When Ta3Ti3Ge2 in R32 (1 + 1 superlattice) is calculated with r2SCAN meta-GGA, the density of states within about 0.4 eV of the Fermi energy is 1.151 states/eV per atom.
We ran AM05 on TaSbRh6 in P4/mmm, no. 123 (SL with (m, n) = (1, 1)) and found that its density of states within about 0.4 eV of the Fermi energy is 0.700 states/eV per atom.
We ran PBEsol+SOC on FeNiZn4CdAg in Pmmm, no. 47 (SL with (m, n) = (1, 1)) and found that its density of states within about 0.4 eV of the Fermi energy is 0.523 states/eV per atom, its largest single-site spin moment (m_max) is 2.341 μB and its largest magnitude of the atomic orbital moment μ_L is 0.070 μB.
When Ni2Pd3Au in Cmmm, no. 65 is calculated with DFT (PBEsol), the density of states within about 0.4 eV of the Fermi energy is 1.472 states/eV per atom, the electron spin polarization in an energy window around E_F is -49.10 % and the largest single-site spin moment (m_max) is 0.735 μB.
We ran vdW-DF-cx on VPdPt in Pmmm, no. 47 (SL with (m, n) = (1, 1)) and found that its density of states within about 0.4 eV of the Fermi energy is 0.782 states/eV per atom.
When Co4Ni in Immm, no. 71 is calculated with r2SCAN meta-GGA, the density of states within about 0.4 eV of the Fermi energy is 0.887 states/eV per atom, the electron spin polarization in an energy window around E_F is -71.22 % and the largest single-site spin moment (m_max) is 1.886 μB.
We ran r2SCAN meta-GGA on TaNbMo2C2 in P3m1, no. 156 and found that its density of states within about 0.4 eV of the Fermi energy is 0.367 states/eV per atom.
When LiPdAu in Imma, no. 74 (SL with (m, n) = (1, 1)) is calculated with MS0, the density of states within about 0.4 eV of the Fermi energy is 0.382 states/eV per atom.
We ran HSE06 hybrid DFT on Ta3Nb3Te2 in R32, no. 155 (SL with (m, n) = (1, 1)) and found that its density of states within about 0.4 eV of the Fermi energy is 0.411 states/eV per atom.
When PtSiGe in P4/nmm, no. 129 (SL with (m, n) = (1, 1)) is calculated with SCAN, the density of states within about 0.4 eV of the Fermi energy is 0.324 states/eV per atom.
We ran r2SCAN meta-GGA on Cu2SiGeAs2Te2 in R3m, no. 160 (SL with (m, n) = (2, 2)) and found that its density of states within about 0.4 eV of the Fermi energy is 0.264 states/eV per atom.
When MnP-type palladium monogermanide in Pnma, no. 62 is calculated with HISS+SOC, the density of states within about 0.4 eV of the Fermi energy is 0.203 states/eV per atom.
When Pd5Ru in Cmmm, no. 65 is calculated with DFT (PBEsol), the density of states within about 0.4 eV of the Fermi energy is 1.526 states/eV per atom.
When Ca2LiCdGa6 in P-4m2, no. 115 (SL with (m, n) = (1, 1)) is calculated with DFT (PBEsol), the density of states within about 0.4 eV of the Fermi energy is 0.309 states/eV per atom, the Voigt–Reuss–Hill shear modulus is 32.35 GPa, the VRH Young's modulus is 80.99 GPa, the Voigt-Reuss-Hill Poisson ratio ν_VRH is 0.252, the polycrystalline longitudinal elastic wave velocity v_l is 4.328 km s⁻¹ and the shear sound speed (polycrystalline) is 2.493 km s⁻¹.
When phi-AgIn2 in I4/mcm, no. 140 is calculated with HSE12s, the density of states within about 0.4 eV of the Fermi energy is 0.349 states/eV per atom.
We ran PBEsol+SOC on GdInAl2 in P4/mmm, no. 123 and found that its density of states within about 0.4 eV of the Fermi energy is 0.495 states/eV per atom, its largest single-site spin moment (m_max) is 6.755 μB and its largest magnitude of the atomic orbital moment μ_L is 0.040 μB.
We ran WC on InGaBiAs in Pmm2, no. 25 (SL with (m, n) = (1, 1)) and found that its density of states within about 0.4 eV of the Fermi energy is 0.136 states/eV per atom.
We ran rMS-RPBEl on vanadium disilicide in I4/mmm, no. 139 and found that its density of states within about 0.4 eV of the Fermi energy is 0.419 states/eV per atom.
When Pd2AuSn in Fm-3m is calculated with DFT (PBEsol), the density of states within about 0.4 eV of the Fermi energy is 0.408 states/eV per atom.
We ran HSE06 hybrid DFT on NbMo5 in C2/m and found that its density of states within about 0.4 eV of the Fermi energy is 0.418 states/eV per atom.
We ran r2SCAN meta-GGA on V2B3 in Cmcm, no. 63 and found that its density of states within about 0.4 eV of the Fermi energy is 0.378 states/eV per atom.
When Sr2AlInBi4 in P4/mmm, no. 123 (SL with (m, n) = (1, 1)) is calculated with HSE06 hybrid DFT (remark: doubtful: the k-mesh, or the interpolation on it, may be too coarse), the density of states within about 0.4 eV of the Fermi energy is 0.427 states/eV per atom.
When CaYSeS in P4/mmm (3 + 3 superlattice) is calculated with HSE06 hybrid DFT, the density of states within about 0.4 eV of the Fermi energy is 0.266 states/eV per atom.
When U2AsPS2 in P4/nmm, no. 129 (SL with (m, n) = (1, 1)) is calculated with OFR2, the density of states within about 0.4 eV of the Fermi energy is 1.228 states/eV per atom, the electron spin polarization in an energy window around E_F is 70.16 % and the largest single-site spin moment (m_max) is 2.132 μB.